Simulation summary

Calculations on vacancy-assisted Bi migration in niobium carbide (space group Fm-3m) (on the Nb sublattice, in a pair with one Nb vacancy) with r2SCAN (remark: this method missed its lab check; an upper bound) yield an activation energy of diffusion at a fixed vacancy concentration of 3.49 eV.
Calculations on vacancy-assisted Hf migration in AlOs (space group Pm-3m) (on the Al sublattice, in a pair with one Al vacancy) with optB86b-vdW on r²SCAN geometries (remark: the same calculation in r2SCAN missed its lab check) yield an activation energy of diffusion at a fixed vacancy concentration of 3.93 eV.